Calculated properties

## Ca₇Cu₈NiO₁₆ in Amm2, no. 38, (010)-oriented surface
r²SCAN results
remark: may be polar
surface formation energy: 1.2 J m-2

## Nb₃Ga in P4/mmm, no. 123
r²SCAN results
formation energy per atom: -0.2 eV atom⁻¹

## Cs₁₂HfSiTe₂F₁₆ in Cmmm, no. 65
r²SCAN+rVV10 results
calculated density: 4.72 g/cm^3
E_hull (compound itself excluded from the hull): 18 meV per atom
energy of cohesion: 4.25 eV atom⁻¹

## Zn(NH₂)F in P2₁2₁2₁, no. 19
r²SCAN+rVV10 results
calculated density: 3.58 g/cm^3
E_hull (compound itself excluded from the hull): -25 meV per atom
energy of cohesion: 3.49 eV atom⁻¹

## La₂Co₉Si in Immm, no. 71
r²SCAN results
magnetic moment per atom: 1.2 μB per atom

## HfIn in Cmcm, no. 63
r²SCAN results
formation energy per atom: -0.2 eV atom⁻¹

## K₄YBi₃S₈ in R3̄m, no. 166
G0W0 with spin-orbit coupling results
computed E_gap: 2.0 eV

## Rb₂MgAuAs in Cmcm, no. 63
r²SCAN results
volume: 32 Å3/atom

## Ba₉Bi₂Te₆ in P2₁/c, no. 14, (111̄)-oriented surface
r²SCAN+rVV10 results
remark: may be polar
surface formation energy: 0.5 J m-2

## ordered Mg₀.₇₅Zn₀.₂₅S in Pmn2₁, no. 31
HSE results
computed E_gap: 4.2 eV

## CaCeHfPN₅ in Fmmm, no. 69
r²SCAN results
computed E_gap: 1.0 eV

## Th8FeCo6NiSb8 in F-43m
r²SCAN+rVV10 results
shear modulus G: 51 GPa
elastic modulus: 133 GPa

## Ba₄As₂Te in Cc, no. 9, neutral tellurium vacancy
r²SCAN+rVV10 results
total magnetic moment change ΔM upon vacancy formation: 0.00 Bohr magnetons

## YNi₂Zn₃ in P6/mmm, no. 191, (112̄0)-oriented surface, spin polarisation off
r²SCAN results
surface formation energy: 1.5 J m-2

## Sr₂IrO₅ in R3, no. 146
HSE results
computed E_gap: 2.0 eV

## Co₇IrPt₂₄ in Pm3̄m, no. 221
r²SCAN results
magnetic moment per atom: 0.7 μB per atom

## V₂Al₅Ge in P4/mmm, no. 123
r²SCAN results
max. atomic moment: 1.35 Bohr magnetons
spontaneous magnetization: 0.00 T
absolute spin polarisation at the Fermi level: 0.00 %
FM stabilisation energy against the most favourable competing order: -37.9 meV per magnetic atom

## Hf4C3O2 in P-3m1
r²SCAN results
volume: 13 Å3/atom

## Pt12CuAu5 in P31m
r²SCAN results
magnetic moment per atom: 0.0 μB per atom

## TaNbSn in P4/nmm, no. 129
r²SCAN results
shear modulus G: 65 GPa
elastic modulus: 171 GPa

## Li₃TlGa₂O₆ in Cmc2₁, no. 36
r²SCAN+rVV10 results
K_0: 97 GPa

## KMnW₂O₈ in P1̄, no. 2
r²SCAN+U results
volume: 16 Å3/atom

## epsilon-Hf₃N₂
r²SCAN results
calculated density: 13.50 g/cm^3
E_hull (compound itself excluded from the hull): -28 meV per atom
energy of cohesion: 7.34 eV atom⁻¹
Fermi-level density of states: 0.25 per eV per atom

## GeS2 in P-3m1
r²SCAN+rVV10 results
shear modulus G: 26 GPa
elastic modulus: 65 GPa
experiment: GeS2 (amorphous): shear modulus 8.9 GPa, Young's modulus 20 GPa